Crystal; Space group; System; Method; Result
Ta4Os2NiPdSn4; I-4, No. 82; (001) plane strained biaxially by +1.5%; r2SCAN meta-GGA; "strain energy 7.434 meV atom⁻¹; average in-plane stress (tensile positive) 4.017 GPa"
TaW6Co; P4/mmm, No. 123; -; PBEsol+DMFT; "largest long-lived d-shell local moment in the paramagnetic state 0.903 μ_B; maximum instantaneous local moment of a d shell 1.643 μ_B; quasiparticle mass enhancement 1.697"
potassium chloroaurate; P2_1/c, No. 14; -; r2SCAN meta-GGA; "distance from potassium to the closest atom in its first coordination shell 3.179 Å; distance from K to its farthest first-shell neighbor 3.561 Å"
Mg2Hg3Se5; I-4m2, No. 119; -; DFT (PBEsol); "C33 56.32 GPa; C44 20.93 GPa; median optical excitation energy 3.459 eV; Voigt-Reuss-Hill Poisson ratio ν_VRH 0.367; isotropic aggregate V_P 3.315 km s⁻¹; v_t (polycrystal) 1.518 km s⁻¹"
IrPd2AgO6; R3, No. 146; -; r2SCAN+rVV10; V/N 11.6 Å³/atom
V7Rh; I4/mmm; -1% biaxial strain in the (001) plane; DFT (PBEsol); "strain energy 2.880 meV atom⁻¹; average in-plane stress (tensile positive) -3.794 GPa"
SrAg2GeS2Se2; P1; -2% biaxial strain in the (010) plane; r2SCAN meta-GGA; "length of lattice vector a 6.798 Å; unit-cell parameter b 7.348 Å; c lattice constant 7.690 Å; density 5.171 g cm⁻³; average nearest-neighbor distance 2.430 Å; distance from sulfur to the closest atom in its first coordination shell 2.217 Å"
LuFeGe2; Cmcm, No. 63; (001) plane strained biaxially by -1.5%; MACE-MPA-0 (machine-learned potential); V/N 17.7 Å³/atom
BeAg2SnSe4; I-42m, No. 121; (001) plane strained biaxially by +1%; DFT (PBEsol); calculated bandgap 0.00 eV
Sc2RuPt; Fm-3m, No. 225; -; OFR2; V/N 16.6 Å³/atom
Y4Ag3Zn; P4/mmm, No. 123; (001) plane strained biaxially by +1%; DFT (PBEsol); "density of electronic states g(E) within roughly 0.2 eV on either side of the Fermi level 0.727 states/eV per atom; strain energy 0.974 meV atom⁻¹; average in-plane stress (tensile positive) 0.907 GPa"
La2CoCuGe2; P-6m2, No. 187; -; r2SCAN meta-GGA; density of electronic states g(E) within roughly 0.2 eV on either side of the Fermi level 0.813 states/eV per atom
La2Y2O4I3Br; I4mm, No. 107; -; OFR2; CBM effective mass 0.91 m_e
Mn2IrRh2PtAl2; P-4m2, No. 115; -; SevenNet-0 (machine-learned potential); "C44 50.83 GPa; Voigt-Reuss-Hill Poisson ratio ν_VRH 0.453; isotropic aggregate V_P 4.584 km s⁻¹; v_t (polycrystal) 1.345 km s⁻¹; Debye temperature from elastic constants 188.8 K"
MnTaMoIr; F-43m, No. 216; -; WC; enthalpy of formation -0.20 eV atom⁻¹
CdMgSe2; Pmmn; -; vdW-DF2; V/N 30.6 Å³/atom